Computed values

Within scalar-relativistic CCSD(T), an isolated pair of neutral Re and Ir atoms (lowest electronic state found, classical scattering by the repulsive part of the potential, by centre-of-mass energy) (remark: not checked against measurements; less sure, as one determinant describes the pair poorly) is found to have an elastic momentum-transfer cross section Qm at 100 eV of 5.19 Å².